Compound & Symmetry & System & Method & Largest local magnetic moment (spin contribution) [Bohr magnetons] \\
\hline
Rb$_{2}$RuI$_{6}$ & Fm$\bar{3}$m & (111) slab, 19.1 Å slab & HISS & 1.887 \\
HfFe$_{4}$Ge$_{6}$ & I$\bar{4}$2m & (001) slab, 4.3 Å slab & LDA & 2.289 \\